First-principles data

HSE06 gives the (110) surface of TiNb2Ru3 in P4/mmm (4.3 Å film) a calculated energy gap of 0.00 eV.
PBEsol predicts that a film, in (001) orientation, of Au$_{5}$Zn$_{2}$Ga$_{2}$ (approximately 10 Å thick, indexed in the ordered unit cell, with Pt on the outermost Au sites) has a calculated energy gap of 0.00 eV.
HSE06 predicts that Hf$_{2}$Fe$_{2}$IrRhIn$_{2}$ in No. 115 (remark: doubtful) has a calculated energy gap of 0.51 eV.
HISS gives Rb$_{2}$AgRhCl$_{6}$(10$\bar{1}$0) surface in No. 164 (12.0 Å slab) a calculated energy gap of 3.66 eV.
HSE06 predicts that the (101) surface of BaPbCl4 in P4/mmm (4.1 Å film) has a calculated energy gap of 4.20 eV.
HSE06 predicts that Pb$_{4}$At$_{7}$I in No. 8 has a calculated energy gap of 2.23 eV.
HISS gives CaNi$_{2}$Cu$_{4}$(101) surface in No. 139 (7.6 Å slab) a calculated energy gap of 0.00 eV.
rMS-RPBEl predicts that the (110) surface of Zr3Se in I-4 (7.8 Å film) has a calculated energy gap of 0.00 eV.
PBEsol predicts that BaIrCu(100) surface in No. 12 (21.2 Å slab) has a calculated energy gap of 0.00 eV.
PBEsol gives Ba$_{3}$Sn$_{2}$(100) surface in No. 96 (9.8 Å slab) a calculated energy gap of 0.00 eV.
PBEsol+DMFT predicts that PtPdNi$_{2}$(11$\bar{2}$0) surface in No. 160 (4.0 Å slab) has a calculated energy gap of 0.00 eV.
HISS predicts that the (10-10) surface of CoAl6Ge2 in P-62m (5.7 Å film) has a calculated energy gap of 0.00 eV.